First-principles data

Pt9AlSn2 [P4/mmm], Ni substituting for Pt (site 3 of 4), 1 in 36 by r2SCAN+rVV10 (remark: doubtful: it includes the strain energy of another functional's geometry) -> substitutional energy 0.3 eV
Nb2Pt9Au [P4/mmm], Ta substituting for Nb, 1 in 8 by PET-MAD-S 1.6 (machine-learned potential) -> substitutional energy -0.2 eV
famatinite-type AsCu$_3$Se$_4$, Cu-site Sb (site 2 of 2), 1 of 12 replaced by HSE06 hybrid DFT -> substitutional energy 1.7 eV
Ga$_2$In$_2$SSe$_3$ [P3m1, No. 156], In-site Mn (next to 1 In and 3 S), 1 of 8 replaced by r2SCAN+D3(BJ) (remark: doubtful) -> substitutional energy 0.3 eV
hexagonal WSi2 [P6222], Rh substituting for W, 1 in 9 by r2SCAN meta-GGA -> substitutional energy 1.0 eV
MgTe [F$\bar{4}$3m, No. 216], Te-site Si, 1 of 16 replaced by PET-OMat-S (machine-learned potential) -> substitutional energy 4.1 eV
Hf$_5$Sn$_4$ [P6$_3$/mcm, No. 193], Sn-site Bi (8-fold site), 1 of 16 replaced by PET-MAD-S 1.6 (machine-learned potential) -> substitutional energy 0.8 eV
Cu2HgSnTe4 [I-42m], Re substituting for Hg, 1 in 4 by r2SCAN+D3(BJ) -> substitutional energy 2.9 eV
pyrite-type N$_2$Pd [Pa$\bar{3}$, No. 205], Pd-site Ca, 1 of 8 replaced by r2SCAN-L (remark: doubtful) -> substitutional energy -2.9 eV
L12 Co$_3$Ta [Pm$\bar{3}$m, No. 221], Co-site In, 1 of 24 replaced by r2SCAN meta-GGA -> substitutional energy 1.4 eV
InNi$_4$U [F$\bar{4}$3m, No. 216], In-site Pb, 1 of 4 replaced by OFR2 (remark: doubtful: it includes the strain energy of another functional's geometry) -> substitutional energy 0.7 eV
Fe$_2$O$_6$SnTl [R3, No. 146], Fe-site Co (site 2 of 2), 1 of 8 replaced by DFT (PBEsol) (remark: doubtful) -> substitutional energy 0.9 eV
MgO$_6$Pd$_3$ [Cmmm, No. 65], Mg-site Na, 1 of 4 replaced by r2SCAN+D3(BJ)-ATM -> substitutional energy 3.4 eV
Al$_2$As$_7$GaIn$_4$ [Cm, No. 8], As-site Ge (site 3 of 7), 1 of 21 replaced by HSE06 hybrid DFT (remark: doubtful: it includes the strain energy of another functional's geometry) -> substitutional energy 2.0 eV
TaNb2WP4 [Pmm2], Ti substituting for Nb (site 2 of 2), 1 in 8 by r2SCAN+SOC (remark: doubtful: it includes the strain energy of another functional's geometry) -> substitutional energy -0.4 eV
NiRh$_2$Zn$_3$ [P$\bar{3}$m1, No. 164], Zn-site Ga (next to 1 Ni, 7 Rh and 6 Zn), 1 of 18 replaced by HSE06 hybrid DFT -> substitutional energy -1.2 eV
CrB-type ScSi [Cmcm], Ca substituting for Sc, 1 in 14 by r2SCAN meta-GGA -> substitutional energy 1.2 eV
Au$_6$Mg [P4/mmm, No. 123], Au-site Ag (8-fold site), 1 of 24 replaced by DFT (PBEsol) -> substitutional energy 0.0 eV
Bi$_2$PdZr$_6$ [P31m, No. 157], Bi-site Sn, 1 of 6 replaced by MS-B86bl (remark: doubtful: it includes the strain energy of another functional's geometry) -> substitutional energy -0.4 eV
Mg2Ir2Si [C2/m], Au substituting for Ir, 1 in 12 by r2SCAN meta-GGA -> substitutional energy 1.4 eV
Th3P4-type N$_4$Zr$_3$, N-site Br, 1 of 16 replaced by DFT (PBEsol) -> substitutional energy 5.4 eV
monoclinic ordered Rb1.5K0.5ZnGe [Pm], Cs-on-Rb substitution (site 3 of 3), 1 in every 12 substituted by MACE-MPA-0 (machine-learned potential) -> substitutional energy 0.0 eV
Si$_3$Y [I4/mmm, No. 139], Y-site vanadium (site 2 of 2), 1 of 8 replaced by MACE-MPA-0 (machine-learned potential) -> substitutional energy 2.6 eV
MnPt4PdAs [P4/mmm], Mo substituting for Mn, 1 in 4 by MACE-MPA-0 (machine-learned potential) -> substitutional energy 0.7 eV